Calculated properties

(110)-oriented ordered PbS0.2Se0.8 surface (space group I4/m), film thickness 13.6 Å by LDA -> ionization energy 4.98 eV
(100)-oriented In2Ga3P4As surface (space group Imm2), film thickness 6.0 Å by HSE06 -> ionization energy 5.49 eV
SiS (space group Cmc21), sheet, 2 layers by HSE06+D3 -> ionization energy 5.44 eV
SiO2 (silica), (10-11) surface slab, around 14 angstroms thick, outermost oxygen swapped out for sulfur by PBEsol -> ionization energy 6.47 eV
(10-10)-oriented PbCdSe2 surface (space group P63mc), film thickness 3.7 Å by r²SCAN -> ionization energy 5.28 eV
(100)-oriented Cd3Zn3S4Se2 surface (space group C2), film thickness 12.1 Å by LDA -> ionization energy 5.94 eV
Cu2O3 (space group Fdd2), (010) surface, 5.9 Å film by PBEsol -> ionization energy 6.73 eV
TiCl2 (titanium dichloride) (space group C2/m), ultrathin sheet, 1 monolayer by EV93 -> ionization energy 4.34 eV